[r²SCAN+rVV10] individual Co adatom on Cu(100) at +1.5% (tensile) in-plane biaxial strain: adatom–Cu bond length (shortest) at the lowest-barrier diffusion transition state = 2.30 angstrom, adatom height at the transition state of the easiest hop, relative to the clean surface's outermost atom = 1.77 angstrom, Bader charge at the saddle point of the lowest-barrier hop = 0.16 e, Hirshfeld spin moment (absolute value) of the diffusing adatom at the top of the lowest hopping barrier = 2.15 μB